DFT results

revPBE+D3(BJ) run on MgGeO3 (space group P4mm), at 1.5 GPa (remark: doubtful) finished: orientationally averaged effective hole mass (harmonic average) = 1.181 m0
DFT-LDA run on ordered Ga₀.₂₅Al₀.₇₅N (space group P-43m) finished: orientationally averaged effective hole mass (harmonic average) = 0.970 m0
r²SCAN run on B1 Ga1 In1 N3 (space group P3m1) finished: orientationally averaged effective hole mass (harmonic average) = 0.379 m0
LAK run on yttrium scandium indium nitride YScIn₂N₄ (space group Pm) finished: orientationally averaged effective hole mass (harmonic average) = 0.670 m0
DFT-LDA run on Ag1 Ga1 S1 Se1 (space group I2₁2₁2₁), -3% (001) biaxial strain finished: orientationally averaged effective hole mass (harmonic average) = 0.190 m0, strain energy per atom = 8.986 meV/atom, ⟨σ_∥⟩ (tension positive) = -2.219 GPa
PW91 run on yttrium scandium gallium nitride YSc₂Ga₂N₅ (space group Imm2), ε_[001] = +1.6%, uniaxial finished: orientationally averaged effective hole mass (harmonic average) = 0.446 m0
RPBE run on NaLiS2 (space group P63/mmc), -1.6% uniaxial strain along [1-100] (remark: doubtful: the differences between the cells may be largely numerical noise or rounding) finished: orientationally averaged effective hole mass (harmonic average) = 0.781 m0
GGA-PBEsol run on ordered Hf₀.₅Ti₀.₅GeO₄ (space group C2/m), +2% biaxial (010) strain at constant perpendicular cell length finished: orientationally averaged effective hole mass (harmonic average) = 1.929 m0, strain energy per atom = 11.29 meV/atom, ⟨σ_∥⟩ (tension positive) = 8.548 GPa
GGA-PBEsol run on Na₃TaS₄ (sodium tetrathiotantalate) (space group I-43m) finished: orientationally averaged effective hole mass (harmonic average) = 0.819 m0
GGA-PBE run on alpha-Sr₃P₂O₈, -0.8% (0001) biaxial strain finished: orientationally averaged effective hole mass (harmonic average) = 1.988 m0, strain energy per atom = 1.040 meV/atom, ⟨σ_∥⟩ (tension positive) = -1.616 GPa
r²SCAN run on scandium indium aluminum nitride ScInAlN₃ (space group P3m1), ε_[11-20] = -0.75%, uniaxial finished: orientationally averaged effective hole mass (harmonic average) = 0.861 m0, strain energy per atom = 0.638 meV/atom, stress along the uniaxial loading direction (positive for tension) = -2.552 GPa
GGA-PBEsol run on scandium indium aluminum nitride Sc₂In₂Al₃N₇ (space group R3m), -2% (0001) biaxial strain finished: orientationally averaged effective hole mass (harmonic average) = 0.610 m0, strain energy per atom = 14.29 meV/atom, ⟨σ_∥⟩ (tension positive) = -11.20 GPa
LAK run on InBN2 (space group P3m1) finished: orientationally averaged effective hole mass (harmonic average) = 0.413 m0
GGA-PBE run on Li₂O (dilithium oxide) (space group Fm-3m), under 1.5 GPa pressure finished: orientationally averaged effective hole mass (harmonic average) = 1.345 m0
rev-vdW-DF2 run on ordered W₀.₂₅Mo₀.₇₅O₃ (space group Pm) finished: orientationally averaged effective hole mass (harmonic average) = 1.756 m0
r²SCAN run on As4 B2 Ba3 (space group P2₁2₁2₁), under 4 GPa pressure finished: orientationally averaged effective hole mass (harmonic average) = 1.804 m0
AM05 run on Na2TaNbO6 (space group R3), +0.75% biaxial strain in the (0001) plane (remark: doubtful) finished: orientationally averaged effective hole mass (harmonic average) = 2.696 m0
PW91 run on Al2 Ga4 P3 Sb3 (space group P-4m2), ε_[110] = -2.4%, uniaxial (remark: doubtful: the gap is so narrow that the bands may be inverted) finished: orientationally averaged effective hole mass (harmonic average) = 0.085 m0
GGA-PBE run on Pb2TiSnO6 (space group Pmm2) finished: orientationally averaged effective hole mass (harmonic average) = 0.546 m0
GGA-PBE run on Ag6GeCrS8 (space group Pm) (remark: doubtful: the gap is so narrow that the bands may be inverted) finished: orientationally averaged effective hole mass (harmonic average) = 0.723 m0
GGA-PBEsol run on Cl1 F1 Pb1 (space group P6₃/mmc) finished: orientationally averaged effective hole mass (harmonic average) = 0.792 m0
GGA-PBE run on YInN2 (space group R-3m) finished: orientationally averaged effective hole mass (harmonic average) = 0.630 m0
GGA-PBEsol run on AlSi2TaO8 (space group I-4m2) finished: orientationally averaged effective hole mass (harmonic average) = 1.892 m0
GFN1-xTB (tight binding) run on ordered W₀.₅Mo₀.₅S₂ (space group P-6m2), +3% biaxial (0001) strain at constant perpendicular cell length (remark: doubtful: it relaxed to a cell whose proportions differ from the given one's by over 8%) finished: orientationally averaged effective hole mass (harmonic average) = 0.687 m0, strain energy per atom = 20.11 meV/atom, ⟨σ_∥⟩ (tension positive) = 5.858 GPa
GGA-PBEsol run on Li2 Nb1 P1 S6 (space group R3) finished: orientationally averaged effective hole mass (harmonic average) = 1.296 m0
GGA-PBEsol run on lead tin bismuth oxide Pb₄Sn₂Bi₂O₁₃ (space group Imm2) finished: orientationally averaged effective hole mass (harmonic average) = 1.726 m0
DFT-LDA run on NaLaTi₂O₆ (sodium lanthanum titanate) (space group Pmm2), under 5 GPa pressure (remark: doubtful) finished: orientationally averaged effective hole mass (harmonic average) = 1.185 m0
GGA-PBEsol run on MoO₃ (molybdic anhydride), freestanding sheet finished: orientationally averaged effective hole mass (harmonic average) = 1.181 m0
GGA-PBE run on ordered Ge₁.₅Si₁.₅N₄ (space group P-6) (remark: doubtful) finished: orientationally averaged effective hole mass (harmonic average) = 4.541 m0
GGA-PBE run on ordered LiTa₀.₅Nb₀.₅O₃ (space group Pmm2) (remark: doubtful) finished: orientationally averaged effective hole mass (harmonic average) = 1.533 m0
GGA-PBEsol run on As1 In6 P5 (space group C222) finished: orientationally averaged effective hole mass (harmonic average) = 0.083 m0
DFT-LDA run on ordered Si₀.₅Ge₂.₅N₄ (space group Pm) finished: orientationally averaged effective hole mass (harmonic average) = 1.326 m0